Simulation summary

gas-phase protolysis Cu(dmap)2 + H2O2 → Cu(dmap)(OOH) + Hdmap, Hdmap: 1-dimethylamino-2-propanol, dmap: 1-dimethylamino-2-propoxide by collision-limit rate theory on r2SCAN-D4//ωB97X-D3(BJ) (remark: the same calculation in ωB97M-V missed its lab check on rates; no saddle was found, and the real rate may be far lower) -> upper-bound log₁₀[k∞(100 °C)/(cm³ molec⁻¹ s⁻¹)] -15.3, upper-bound log₁₀[k∞(200 °C)/(cm³ molec⁻¹ s⁻¹)] -13.5, upper-bound log₁₀[k∞(300 °C)/(cm³ molec⁻¹ s⁻¹)] -12.3, upper-bound log₁₀[k∞(400 °C)/(cm³ molec⁻¹ s⁻¹)] -11.5
the gas-phase ligand exchange WCl5 + Ga(CH3)3 → W(CH3)Cl4 + Ga(CH3)2Cl by collision theory for hard spheres 5 Å across (remark: not checked against measurements; no saddle was found, and the real rate may be far lower) -> upper-bound log₁₀[k∞(100 °C)/(cm³ molec⁻¹ s⁻¹)] -9.6, upper-bound log₁₀[k∞(200 °C)/(cm³ molec⁻¹ s⁻¹)] -9.6, upper-bound log₁₀[k∞(300 °C)/(cm³ molec⁻¹ s⁻¹)] -9.5, upper-bound log₁₀[k∞(400 °C)/(cm³ molec⁻¹ s⁻¹)] -9.5
gas-phase formation of WH4(O) and AlH2Cl from WH3(O)Cl and AlH3 via ligand exchange by collision-limit rate theory on PW6B95-D3(BJ)//ωB97X-D3(BJ) (remark: not checked against measurements; no saddle was found, and the real rate may be far lower; the pair may be trapped as a complex) -> upper-bound log₁₀[k∞(100 °C)/(cm³ molec⁻¹ s⁻¹)] -13.3, upper-bound log₁₀[k∞(200 °C)/(cm³ molec⁻¹ s⁻¹)] -12.2, upper-bound log₁₀[k∞(300 °C)/(cm³ molec⁻¹ s⁻¹)] -11.6, upper-bound log₁₀[k∞(400 °C)/(cm³ molec⁻¹ s⁻¹)] -11.1
gas-phase reaction MoO(NH2)Cl3 + NH3 → MoO(NH2)2Cl2 + HCl by collision-limit rate theory on PBE0-D3(BJ)//ωB97X-D3(BJ) (remark: the same calculation in ωB97M-V missed its lab check on rates; no saddle was found, and the real rate may be far lower; a second search found a slower path, over a saddle) -> upper-bound log₁₀[k∞(100 °C)/(cm³ molec⁻¹ s⁻¹)] -13.3, upper-bound log₁₀[k∞(200 °C)/(cm³ molec⁻¹ s⁻¹)] -12.6, upper-bound log₁₀[k∞(300 °C)/(cm³ molec⁻¹ s⁻¹)] -12.1, upper-bound log₁₀[k∞(400 °C)/(cm³ molec⁻¹ s⁻¹)] -11.7
gas-phase formation of WH3Br2 and BH2Br from WH2Br3 and BH3 via ligand exchange by collision-limit rate theory on ωB97M-V//ωB97X-D3(BJ) (remark: not checked against measurements; no saddle was found, and the real rate may be far lower; strong spin-orbit coupling is left out) -> upper-bound log₁₀[k∞(100 °C)/(cm³ molec⁻¹ s⁻¹)] -12.2, upper-bound log₁₀[k∞(200 °C)/(cm³ molec⁻¹ s⁻¹)] -11.4, upper-bound log₁₀[k∞(300 °C)/(cm³ molec⁻¹ s⁻¹)] -10.8, upper-bound log₁₀[k∞(400 °C)/(cm³ molec⁻¹ s⁻¹)] -10.4
gas-phase protolysis Cu(iPr-amd) + CH3CH(CH3)OH → Cu(CH3CH(CH3)O) + HiPr-amd, HiPr-amd: N,N'-diisopropylacetamidine, iPr-amd: N,N'-diisopropylacetamidinate by collision-limit rate theory on ωB97M-V//ωB97X-D3(BJ) (remark: this method missed its lab check on rates; no saddle was found, and the real rate may be far lower; the pair may be trapped as a complex) -> upper-bound log₁₀[k∞(100 °C)/(cm³ molec⁻¹ s⁻¹)] -16.3, upper-bound log₁₀[k∞(200 °C)/(cm³ molec⁻¹ s⁻¹)] -14.7, upper-bound log₁₀[k∞(300 °C)/(cm³ molec⁻¹ s⁻¹)] -13.7, upper-bound log₁₀[k∞(400 °C)/(cm³ molec⁻¹ s⁻¹)] -13.0
the gas-phase ligand exchange NbH3F2 + AlH3 → NbH4F + AlH2F by collision-limit rate theory on r2SCAN-D4//ωB97X-D3(BJ) (remark: not checked against measurements; no saddle was found, and the real rate may be far lower; the pair may be trapped as a complex) -> upper-bound log₁₀[k∞(100 °C)/(cm³ molec⁻¹ s⁻¹)] -15.0, upper-bound log₁₀[k∞(200 °C)/(cm³ molec⁻¹ s⁻¹)] -13.5, upper-bound log₁₀[k∞(300 °C)/(cm³ molec⁻¹ s⁻¹)] -12.5, upper-bound log₁₀[k∞(400 °C)/(cm³ molec⁻¹ s⁻¹)] -11.8
gas-phase CoCl2 + HN(CH3)2 ⟶ Co(N(CH3)2)Cl + HCl by collision-limit rate theory on PW6B95-D3(BJ)//ωB97X-D3(BJ) (remark: the same calculation in ωB97M-V missed its lab check on rates; no saddle was found, and the real rate may be far lower; the pair may be trapped as a complex) -> upper-bound log₁₀[k∞(100 °C)/(cm³ molec⁻¹ s⁻¹)] -20.0, upper-bound log₁₀[k∞(200 °C)/(cm³ molec⁻¹ s⁻¹)] -17.7, upper-bound log₁₀[k∞(300 °C)/(cm³ molec⁻¹ s⁻¹)] -16.1, upper-bound log₁₀[k∞(400 °C)/(cm³ molec⁻¹ s⁻¹)] -15.0
gas-phase reaction Mo(CH3O)2Cl2 + CH3OH → Mo(CH3O)3Cl + HCl by collision-limit rate theory on r2SCAN-D4//ωB97X-D3(BJ) (remark: the same calculation in ωB97M-V missed its lab check on rates; no saddle was found, and the real rate may be far lower) -> upper-bound log₁₀[k∞(100 °C)/(cm³ molec⁻¹ s⁻¹)] -13.9, upper-bound log₁₀[k∞(200 °C)/(cm³ molec⁻¹ s⁻¹)] -13.3, upper-bound log₁₀[k∞(300 °C)/(cm³ molec⁻¹ s⁻¹)] -12.8, upper-bound log₁₀[k∞(400 °C)/(cm³ molec⁻¹ s⁻¹)] -12.5
gas-phase reaction Sc(CH3O)2Cl + CH3OH → Sc(CH3O)3 + HCl by collision-limit rate theory on PW6B95-D3(BJ)//ωB97X-D3(BJ) (remark: the same calculation in ωB97M-V missed its lab check on rates; no saddle was found, and the real rate may be far lower) -> upper-bound log₁₀[k∞(100 °C)/(cm³ molec⁻¹ s⁻¹)] -16.3, upper-bound log₁₀[k∞(200 °C)/(cm³ molec⁻¹ s⁻¹)] -15.0, upper-bound log₁₀[k∞(300 °C)/(cm³ molec⁻¹ s⁻¹)] -14.1, upper-bound log₁₀[k∞(400 °C)/(cm³ molec⁻¹ s⁻¹)] -13.5
gas-phase silylation reaction YCl3 + SiH2Cl2 → Y(SiHCl2)Cl2 + HCl by collision-limit rate theory on CCSD(T)//ωB97X-D3(BJ) (remark: not checked against measurements; no saddle was found, and the real rate may be far lower; a species has a lower isomer; an atom bridges the metal and another atom in the product) -> upper-bound log₁₀[k∞(100 °C)/(cm³ molec⁻¹ s⁻¹)] -31.3, upper-bound log₁₀[k∞(200 °C)/(cm³ molec⁻¹ s⁻¹)] -26.7, upper-bound log₁₀[k∞(300 °C)/(cm³ molec⁻¹ s⁻¹)] -23.7, upper-bound log₁₀[k∞(400 °C)/(cm³ molec⁻¹ s⁻¹)] -21.6
gas-phase formation of TiH4 and SiH3Br from TiH3Br and SiH4 via ligand exchange by collision-limit rate theory on ωB97M-V//ωB97X-D3(BJ) (remark: not checked against measurements; no saddle was found, and the real rate may be far lower) -> upper-bound log₁₀[k∞(100 °C)/(cm³ molec⁻¹ s⁻¹)] -26.6, upper-bound log₁₀[k∞(200 °C)/(cm³ molec⁻¹ s⁻¹)] -22.9, upper-bound log₁₀[k∞(300 °C)/(cm³ molec⁻¹ s⁻¹)] -20.5, upper-bound log₁₀[k∞(400 °C)/(cm³ molec⁻¹ s⁻¹)] -18.8
gas-phase reaction ScBr2I + HI → ScBrI2 + HBr by collision-limit rate theory on PBE0-D3(BJ)//ωB97X-D3(BJ) (remark: the same calculation in ωB97M-V missed its lab check on rates; no saddle was found, and the real rate may be far lower) -> upper-bound log₁₀[k∞(100 °C)/(cm³ molec⁻¹ s⁻¹)] -11.1, upper-bound log₁₀[k∞(200 °C)/(cm³ molec⁻¹ s⁻¹)] -10.8, upper-bound log₁₀[k∞(300 °C)/(cm³ molec⁻¹ s⁻¹)] -10.5, upper-bound log₁₀[k∞(400 °C)/(cm³ molec⁻¹ s⁻¹)] -10.4
gas-phase ligand exchange Ni(CH2CHCH2)Cp + Ga(CH3)3 → Ni(CH3)Cp + Ga(CH2CHCH2)(CH3)2 by collision-limit rate theory on r2SCAN-D4//ωB97X-D3(BJ) (remark: not checked against measurements; no saddle was found, and the real rate may be far lower; part of the path wasn't followed, so the barrier may be higher; one step's saddle wasn't found in DFT; needs a change of spin, so may be far slower) -> common logarithm of an upper bound on the second-order rate constant in cm³/molecule/s (100 °C, singlet reaction path, infinite-pressure limit) -27.5, common logarithm of an upper bound on the second-order rate constant in cm³/molecule/s (200 °C, singlet reaction path, infinite-pressure limit) -23.1, common logarithm of an upper bound on the second-order rate constant in cm³/molecule/s (300 °C, singlet reaction path, infinite-pressure limit) -20.3, common logarithm of an upper bound on the second-order rate constant in cm³/molecule/s (400 °C, singlet reaction path, infinite-pressure limit) -18.3
gas-phase formation of TiH2F2 and AlH2F from TiHF3 and AlH3 via ligand exchange by collision-limit rate theory on CCSD(T)//ωB97X-D3(BJ) (remark: not checked against measurements; no saddle was found, and the real rate may be far lower; one step's saddle wasn't found in DFT) -> upper-bound log₁₀[k∞(100 °C)/(cm³ molec⁻¹ s⁻¹)] -12.2, upper-bound log₁₀[k∞(200 °C)/(cm³ molec⁻¹ s⁻¹)] -11.4, upper-bound log₁₀[k∞(300 °C)/(cm³ molec⁻¹ s⁻¹)] -10.8, upper-bound log₁₀[k∞(400 °C)/(cm³ molec⁻¹ s⁻¹)] -10.5
the gas-phase protolysis Ta(NH2)3F2 + NH3 → Ta(NH2)4F + HF by collision-limit rate theory on ωB97M-V//ωB97X-D3(BJ) (remark: this method missed its lab check on rates; no saddle was found, and the real rate may be far lower) -> upper-bound log₁₀[k∞(100 °C)/(cm³ molec⁻¹ s⁻¹)] -25.0, upper-bound log₁₀[k∞(200 °C)/(cm³ molec⁻¹ s⁻¹)] -21.7, upper-bound log₁₀[k∞(300 °C)/(cm³ molec⁻¹ s⁻¹)] -19.5, upper-bound log₁₀[k∞(400 °C)/(cm³ molec⁻¹ s⁻¹)] -18.0
gas-phase formation of TiH4 and BH2Br from TiH3Br and BH3 via ligand exchange by collision-limit rate theory on PBE0-D3(BJ)//ωB97X-D3(BJ) (remark: not checked against measurements; no saddle was found, and the real rate may be far lower; the pair may be trapped as a complex) -> upper-bound log₁₀[k∞(100 °C)/(cm³ molec⁻¹ s⁻¹)] -26.4, upper-bound log₁₀[k∞(200 °C)/(cm³ molec⁻¹ s⁻¹)] -22.8, upper-bound log₁₀[k∞(300 °C)/(cm³ molec⁻¹ s⁻¹)] -20.4, upper-bound log₁₀[k∞(400 °C)/(cm³ molec⁻¹ s⁻¹)] -18.8
gas-phase formation of WH4Cl and BH2Cl from WH3Cl2 and BH3 via ligand exchange by collision-limit rate theory on PW6B95-D3(BJ)//ωB97X-D3(BJ) (remark: not checked against measurements; no saddle was found, and the real rate may be far lower; the pair may be trapped as a complex; strong spin-orbit coupling is left out) -> upper-bound log₁₀[k∞(100 °C)/(cm³ molec⁻¹ s⁻¹)] -16.0, upper-bound log₁₀[k∞(200 °C)/(cm³ molec⁻¹ s⁻¹)] -14.4, upper-bound log₁₀[k∞(300 °C)/(cm³ molec⁻¹ s⁻¹)] -13.3, upper-bound log₁₀[k∞(400 °C)/(cm³ molec⁻¹ s⁻¹)] -12.5
the gas-phase protolysis CuI + (CH3)2NNH2 → Cu(CH3N(CH3)NH) + HI by collision-limit rate theory on r2SCAN-D4//ωB97X-D3(BJ) (remark: the same calculation in ωB97M-V missed its lab check on rates; no saddle was found, and the real rate may be far lower; the pair may be trapped as a complex) -> upper-bound log₁₀[k∞(100 °C)/(cm³ molec⁻¹ s⁻¹)] -27.2, upper-bound log₁₀[k∞(200 °C)/(cm³ molec⁻¹ s⁻¹)] -23.5, upper-bound log₁₀[k∞(300 °C)/(cm³ molec⁻¹ s⁻¹)] -21.1, upper-bound log₁₀[k∞(400 °C)/(cm³ molec⁻¹ s⁻¹)] -19.4
gas-phase formation of GaH2F and BH2F from GaHF2 and BH3 via ligand exchange by collision theory for hard spheres 5 Å across (remark: not checked against measurements; no saddle was found, and the real rate may be far lower) -> upper-bound log₁₀[k∞(100 °C)/(cm³ molec⁻¹ s⁻¹)] -9.2, upper-bound log₁₀[k∞(200 °C)/(cm³ molec⁻¹ s⁻¹)] -9.1, upper-bound log₁₀[k∞(300 °C)/(cm³ molec⁻¹ s⁻¹)] -9.1, upper-bound log₁₀[k∞(400 °C)/(cm³ molec⁻¹ s⁻¹)] -9.1
gas-phase reaction Mo(NH2)2Cl2 + NH3 → Mo(NH2)3Cl + HCl by collision-limit rate theory on CCSD(T)//ωB97X-D3(BJ) (remark: the same calculation in ωB97M-V missed its lab check on rates; no saddle was found, and the real rate may be far lower; the pair may be trapped as a complex) -> upper-bound log₁₀[k∞(100 °C)/(cm³ molec⁻¹ s⁻¹)] -19.7, upper-bound log₁₀[k∞(200 °C)/(cm³ molec⁻¹ s⁻¹)] -17.5, upper-bound log₁₀[k∞(300 °C)/(cm³ molec⁻¹ s⁻¹)] -16.0, upper-bound log₁₀[k∞(400 °C)/(cm³ molec⁻¹ s⁻¹)] -15.0
gas-phase ligand exchange Ni(CH2CHCH2)Cp + Al(N(CH3)2)3 → Ni(N(CH3)2)Cp + Al(CH2CHCH2)(N(CH3)2)2 by collision-limit rate theory on PBE0-D3(BJ)//ωB97X-D3(BJ) (remark: not checked against measurements; no saddle was found, and the real rate may be far lower; one step's saddle wasn't found in DFT; needs a change of spin, so may be far slower) -> common logarithm of an upper bound on the second-order rate constant in cm³/molecule/s (100 °C, singlet reaction path, infinite-pressure limit) -21.7, common logarithm of an upper bound on the second-order rate constant in cm³/molecule/s (200 °C, singlet reaction path, infinite-pressure limit) -18.6, common logarithm of an upper bound on the second-order rate constant in cm³/molecule/s (300 °C, singlet reaction path, infinite-pressure limit) -16.6, common logarithm of an upper bound on the second-order rate constant in cm³/molecule/s (400 °C, singlet reaction path, infinite-pressure limit) -15.2
the gas-phase ligand exchange WH3Cl3 + AlH3 → WH4Cl2 + AlH2Cl by collision theory for hard spheres 5 Å across (remark: not checked against measurements; no saddle was found, and the real rate may be far lower; the pair may be trapped as a complex) -> upper-bound log₁₀[k∞(100 °C)/(cm³ molec⁻¹ s⁻¹)] -9.4, upper-bound log₁₀[k∞(200 °C)/(cm³ molec⁻¹ s⁻¹)] -9.3, upper-bound log₁₀[k∞(300 °C)/(cm³ molec⁻¹ s⁻¹)] -9.3, upper-bound log₁₀[k∞(400 °C)/(cm³ molec⁻¹ s⁻¹)] -9.2
the gas-phase protolysis MoOCl3 + H2O2 → MoO(OOH)Cl2 + HCl by collision-limit rate theory on PBE0-D3(BJ)//ωB97X-D3(BJ) (remark: the same calculation in ωB97M-V missed its lab check on rates; no saddle was found, and the real rate may be far lower; a second search found a slower path, over a saddle) -> upper-bound log₁₀[k∞(100 °C)/(cm³ molec⁻¹ s⁻¹)] -9.9, upper-bound log₁₀[k∞(200 °C)/(cm³ molec⁻¹ s⁻¹)] -10.0, upper-bound log₁₀[k∞(300 °C)/(cm³ molec⁻¹ s⁻¹)] -10.1, upper-bound log₁₀[k∞(400 °C)/(cm³ molec⁻¹ s⁻¹)] -10.1